Computed values

Formula & Symmetry & Case & observed & Theory & Result \\
\hline
Cu$_{4}$KCl$_{5}$ & I-4 & - & - & r²SCAN & net spin moment 0.0 μ_B/atom \\
L12 Pb$_{3}$La & - & - & - & GGA-PBE & D$_{calc}$ 10.24 g/cm³; formation energy with respect to competing phases -18 meV atom⁻¹; cohesion energy 3.71 eV per atom; density of states at the Fermi energy 0.79 per eV per atom \\
InAu$_{4}$Dy & F-43m & - & - & GGA-PBE & G 30 GPa; E 82 GPa \\
BaFe$_{2}$As$_{2}$O$_{8}$ & P1 & - & - & r2SCAN+U & net spin moment 0.0 μ_B/atom \\
EuBe$_{2}$P$_{2}$ & P$\bar{3}$m1, No. 164 & - & - & r²SCAN & D$_{calc}$ 4.63 g/cm³; formation energy with respect to competing phases -85 meV atom⁻¹; cohesion energy 4.16 eV per atom; density of states at the Fermi energy 0.21 per eV per atom \\
Rb$_{3}$AsSe$_{4}$ & Pnma & - & - & r2SCAN+rVV10 & incompressibility 17 GPa \\
ThRu2 & Fd-3m & (100) surface & - & r²SCAN & E$_{vac}$ − E$_{F}$ 3.5 eV \\
ZrIn$_{2}$F$_{6}$ & Pnnm & - & - & GGA-PBE & average volume per atom 27 Å³/atom \\
yttrium monotelluride & P6$_{3}$/mmc & - & - & GGA-PBE & formation energy -1.3 eV per atom \\
InSiTe$_{3}$ & R-3 & - & - & HSE06+D3 & formation energy -0.3 eV per atom \\
calcium tetraborate & Pmn2$_{1}$ & - & CaB4O7 (P21/c): formation enthalpy -798.8 kcal/mol, or -2.887 eV/atom (single crystal, 298 K) & HSE & formation energy -2.7 eV per atom \\
ThVB4 & Cmmm & - & - & r²SCAN & average volume per atom 11 Å³/atom \\
iridium diboride & P6$_{3}$/mmc & - & - & r²SCAN & average volume per atom 9 Å³/atom \\
SnRhTh & P-62m & - & - & r²SCAN & net spin moment 0.0 μ_B/atom \\
Au2HfCl4F2 & Fmmm & - & - & a learned potential, harmonic, on a structure that the potential relaxed and DFT didn't & frequency of the softest zone-centre optic mode with a machine-learning interatomic potential (negative when imaginary) 18 cm^-1; ML-potential frequency of the top Gamma-point phonon excluding the LO shift 453 cm^-1; lowest phonon frequency at cell-doubling wavevectors from a machine-learning potential (negative if imaginary) 14 cm^-1; frequency of the most unstable phonon mode with a machine-learned interatomic potential (negative, or 0 if all modes are stable) 0 cm^-1; highest phonon frequency from a machine-learned interatomic potential 632 cm^-1; average phonon frequency from a machine-learning interatomic potential 182 cm^-1 \\
FeLiCl$_{4}$ & Fdd2 & element: Fe & - & r2SCAN+U+V & average linear-response Hubbard U (r2SCAN) 4.14 eV; average intersite interaction V with the ligands from r2SCAN linear-response theory 0.04 eV \\